crystal & symmetry & experimental value & method & result \\
\hline
NiMn$_{5}$P$_{6}$O$_{24}$ & R3 & - & r2SCAN+U shifted to the HSE06 gap & long-wavelength refractive index 2.09; high-frequency dielectric constant 4.36; refractive index at a wavelength of 589 nm 2.14; birefringence in the long-wavelength limit 0.089; birefringence (λ = 589 nm) 0.024; direct absorption edge (α = 1 μm⁻¹) 1.51 eV \\
Mo$_{5}$Nb$_{6}$Si & Immm & - & DFT (r2SCAN) & principal component of the electric field gradient at the silicon site -0.44 ×10²¹ V/m²; η of the EFG at Si 0.76 \\
BaCu2SiSe3S & P1 & - & r2SCAN+rVV10 shifted to the HSE06 gap & calculated optical absorption onset relative to E$_{g}$ 0.80 eV; direct absorption edge (α = 10 μm⁻¹) 3.19 eV; direct absorption coefficient at 589 nm 0.00 per μm; ideal solar conversion efficiency of a 0.5 micron thick PV cell without phonon-assisted absorption 7.4 % \\
Zn$_{4}$MgSc & P6/mmm & - & DFT (r2SCAN) & density of states at the Fermi level 0.47 per eV per atom \\
Ag$_{2}$Pt$_{3}$Pd$_{3}$ & C2/m & - & DFT (r2SCAN) & calculated band gap including spin-orbit coupling 0.00 eV \\
AgPdSb$_{4}$ & P2$_{1}$/c & - & DFT (r2SCAN) & ε$_{2}$^inter(0.5 eV) 54; ε$_{2}$^inter(0.75 eV) 40; ε$_{2}$^inter(1 eV) 51; ε$_{2}$^inter(1.25 eV) 44; ε$_{2}$^inter(1.5 eV) 40; ε$_{2}$^inter(2 eV) 28 \\
RaSO$_{4}$ & Pnma & density 5.77 g/cm³, formation enthalpy -352 kcal/mol (298 K) & DFT (r2SCAN) & hull distance 0.0 meV/atom; cohesive energy E$_{c}$ 5.05 eV atom⁻¹; volumetric mass density 5.74 g/cm³; E$_{form}$ (SOC) -2.412 eV atom⁻¹ \\
AgCsGeF$_{6}$ & P312 & - & DFT (r2SCAN) & m$_{e}$* (∥ ab) 0.60 mₑ; electron effective mass m$_{e}$* along the c direction 0.76 mₑ \\
C12H7BrN2O2S & P-1 & - & r2SCAN+rVV10 & electron effective mass m* 7.10 mₑ \\
monoclinic Rb3KNp2Te6 & C2/m, monoclinic & - & r2SCAN+rVV10 & energy separation to the next valence band of the same spin 0.03 eV \\
Ti8Sn4ON3 & P-3m1 & - & DFT (r2SCAN) & R at λ = 450 nm 48 %; R at λ = 550 nm 55 %; R at λ = 633 nm 53 %; R at λ = 650 nm 53 % \\
ReCrLi$_{4}$O$_{6}$ & C2 & - & r2SCAN+U & formation energy per atom -2.18 eV atom⁻¹ \\